Relaxed structures from a DFT study of a free-standing (100) film of 6 cation layers cut from antipolar orthorhombic (Pbca) Hf0.5Zr0.5O2; indexed on a 10.0 × 5.2 × 5.1 Å cell, Hf and Zr in alternate planes, with 1 NH3 taken up on each face per 27 Å² cell

They can include metastable forms, forms that only their symmetry keeps from distorting, and reference structures, such as a clean host or a free molecule. Many lattices were held, and may come from another functional. Learned potentials proposed many of the starting structures, and made any amorphous part.

A film (6 H, 6 Hf, 2 N, 24 O and 6 Zr atoms), relaxed in r2SCAN+rVV10:
44
Lattice="5.0634 0 0 0 5.2385 0 0 0 31.9" pbc="T T F"
H 3.912 2.161 7.013
H 0.331 2.22 7.718
N 4.442 1.864 7.823
H 4.444 0.834 7.914
O 2.041 3.524 8.843
O 4.606 4.536 8.885
Zr 3.735 2.967 9.763
Hf 1.189 4.933 9.985
O 2.493 1.22 10.679
O 5.039 1.409 10.734
O 2.519 3.944 11.319
O 5.06 3.891 11.294
Zr 3.783 0.225 12.148
Hf 1.262 2.396 12.144
O 0.643 0.656 13.096
O 3.145 1.968 13.081
O 0.651 3.271 13.898
O 3.176 4.606 13.928
Zr 3.801 2.801 14.845
Hf 1.273 5.035 14.852
O 5.045 1.236 15.768
O 2.495 1.358 15.769
O 2.514 3.855 16.235
O 0.001 3.977 16.238
Zr 3.756 0.178 17.16
Hf 1.223 2.413 17.155
O 1.839 0.655 18.109
O 4.389 1.989 18.08
O 1.864 3.292 18.901
O 4.4 4.603 18.931
Zr 3.766 2.828 19.848
Hf 1.235 5.004 19.87
O 2.488 1.28 20.698
O 5.037 1.325 20.711
O 0.004 3.806 21.266
O 2.515 4.006 21.326
Zr 3.829 0.316 22.085
Hf 1.295 2.293 22.176
O 0.448 0.723 23.113
O 2.996 1.775 23.153
H 0.655 4.4 24.042
N 0.649 3.369 24.109
H 4.761 3.019 24.247
H 1.211 3.044 24.887

A film (6 H, 6 Hf, 2 N, 24 O and 6 Zr atoms), relaxed in r2SCAN+rVV10:
44
Lattice="5.0634 0 0 0 5.2385 0 0 0 31.8" pbc="T T F"
H 3.838 2.129 6.994
H 0.276 2.194 7.657
N 4.391 1.839 7.792
H 4.398 0.81 7.892
O 2.027 3.521 8.814
O 4.591 4.523 8.855
Zr 3.716 2.959 9.735
Hf 1.172 4.924 9.959
O 2.475 1.21 10.652
O 5.022 1.399 10.707
O 2.502 3.934 11.293
O 5.043 3.882 11.267
Zr 3.766 0.215 12.123
Hf 1.245 2.386 12.117
O 0.626 0.646 13.071
O 3.129 1.958 13.055
O 0.634 3.261 13.87
O 3.159 4.596 13.904
Zr 3.784 2.792 14.82
Hf 1.258 5.024 14.826
O 5.029 1.227 15.745
O 2.477 1.351 15.743
O 2.498 3.846 16.214
O 5.049 3.965 16.208
Zr 3.743 0.17 17.135
Hf 1.207 2.403 17.13
O 1.826 0.642 18.082
O 4.377 1.972 18.066
O 1.853 3.267 18.887
O 4.402 4.578 18.884
Zr 3.76 2.826 19.834
Hf 1.226 4.996 19.843
O 0.005 1.28 20.687
O 2.53 1.262 20.681
O 5.012 3.896 21.25
O 2.46 3.92 21.317
Hf 1.211 2.305 21.996
Zr 3.734 0.328 22.245
O 2.151 1.018 23.201
O 4.709 1.812 23.154
H 4.203 3.247 23.993
N 4.088 4.266 24.169
H 4.93 4.624 24.613
H 3.32 4.443 24.806

A film (6 H, 6 Hf, 2 N, 24 O and 6 Zr atoms), relaxed in r2SCAN+rVV10:
44
Lattice="5.0634 0 0 0 5.2385 0 0 0 31.9" pbc="T T F"
H 1.361 0.537 7.024
H 4.87 0.48 7.535
N 0.735 0.836 7.764
H 0.713 1.867 7.849
O 0.403 3.407 8.734
O 2.951 4.361 8.702
Hf 1.302 4.938 9.693
Zr 3.833 2.949 9.8
O 2.555 1.315 10.547
O 0.039 1.317 10.619
O 5.046 3.943 11.169
O 2.492 3.959 11.187
Zr 3.806 0.233 12.033
Hf 1.278 2.404 12.018
O 0.652 0.686 13.004
O 3.166 1.994 12.954
O 0.669 3.293 13.769
O 3.196 4.62 13.812
Zr 3.825 2.815 14.729
Hf 1.295 5.049 14.736
O 0.005 1.252 15.658
O 2.518 1.372 15.651
O 2.538 3.867 16.123
O 0.025 3.991 16.118
Zr 3.782 0.196 17.045
Hf 1.245 2.429 17.039
O 1.869 0.665 17.991
O 4.405 2.001 17.963
O 1.875 3.289 18.795
O 4.437 4.602 18.808
Zr 3.8 2.858 19.741
Hf 1.257 5.03 19.746
O 0.001 1.34 20.571
O 2.522 1.288 20.596
O 0.026 3.854 21.21
O 2.544 4.044 21.156
Hf 1.33 2.33 21.904
Zr 3.848 0.365 22.127
O 0.479 0.92 23.046
O 2.978 1.934 23.004
H 3.137 3.472 23.976
N 3.138 4.501 24.066
H 2.186 4.859 24.17
H 3.669 4.799 24.876
